We ran PBEsol on LaSbTe(100) surface (No. 129) (film thickness 8.8 Å) and found that its E_vac − E_VBM is 4.49 eV.

We ran HSE06@PBE on w-boron nitride(11-20) surface (film thickness 5.1 Å) and found that its E_vac − E_VBM is 7.47 eV.

We ran PBE+D3 on CdHgZnS3(010) surface (No. 8) (film thickness 4.1 Å) and found that its E_vac − E_VBM is 5.77 eV.

We ran LDA on a free-standing 2D crystal of 2H-WSSe (1L nanosheet) (remark: doubtful) and found that its E_vac − E_VBM is 5.33 eV.

We ran LDA on YInTeSe(11-20) surface (No. 160) (film thickness 4.2 Å) and found that its E_vac − E_VBM is 5.13 eV.

When the (100) surface of InAl2SbAs2 (Imm2) (8.4 Å film) is calculated with PBEsol, the E_vac − E_VBM is 4.96 eV.

We ran HSE06 on the (100) surface of Al5As2Sb3 (I-4m2) (8.5 Å film) and found that its E_vac − E_VBM is 5.34 eV.

When a free-standing 2D crystal of lead(II) oxide (No. 31) (1L nanosheet) is calculated with PBE+D3(BJ), the E_vac − E_VBM is 4.71 eV.

When 15R-zinc sulfide(11-20) surface (No. 160) (film thickness 3.8 Å) is calculated with PBE, the E_vac − E_VBM is 6.17 eV. Measurements on ZnS (phase not stated) find an ionisation energy of 7.5 eV.

We ran PBEsol+D3(BJ) on the (11-20) surface of InAl2P3 (P3m1) (6.0 Å film) and found that its E_vac − E_VBM is 5.42 eV.

When a free-standing 2D crystal of ordered AlSe0.5S0.5 (No. 186) (2-layer) is calculated with PBEsol+D3(BJ) (remark: doubtful), the E_vac − E_VBM is 5.85 eV.

When a sheet of GeAsSe is calculated with HSE06, the E_vac − E_VBM is 6.25 eV.

When half-Heusler LuAuSn(110) surface (film thickness 4.6 Å) is calculated with PBEsol, the E_vac − E_VBM is 3.89 eV.

When aluminum niobate(010) surface (No. 60) (film thickness 5.6 Å) is calculated with PBE, the E_vac − E_VBM is 7.44 eV.

We ran PBEsol on chalcopyrite magnesium silicon arsenide(110) surface (No. 122) (film thickness 6.3 Å) and found that its E_vac − E_VBM is 5.10 eV.

We ran r²SCAN+D4 on Li4AgCuSb2(11-20) surface (No. 160) (film thickness 9.2 Å) and found that its E_vac − E_VBM is 3.50 eV.

When the (0001) surface of Y2O3 (R-3c) (10.1 Å film) is calculated with PBE, the E_vac − E_VBM is 3.54 eV.

We ran PBE on NbVO5(100) surface (No. 31) (film thickness 3.7 Å) and found that its E_vac − E_VBM is 7.04 eV.

When CaZn2Sb2(10-11) surface (No. 164) (film thickness 3.5 Å) is calculated with r²SCAN, the E_vac − E_VBM is 4.47 eV.

We ran HSE06@PBE on InGa2P3(11-20) surface (No. 156) (film thickness 7.9 Å) and found that its E_vac − E_VBM is 5.75 eV.

When Ga3AlP2As2(010) surface (No. 8) (film thickness 3.9 Å) is calculated with HSE06@PBE, the E_vac − E_VBM is 5.91 eV.

We ran PBE on the (001) surface of beta-SnF2 (P212121) (12.4 Å film) and found that its E_vac − E_VBM is 5.43 eV.

We ran r²SCAN on the (11-20) surface of CuPt-ordered GaAlAs2 (R3m) (10.2 Å film) and found that its E_vac − E_VBM is 5.42 eV.

We ran r²SCAN+rVV10 on a sheet of PtS2 (P-3m1) (3 layers) and found that its E_vac − E_VBM is 5.64 eV.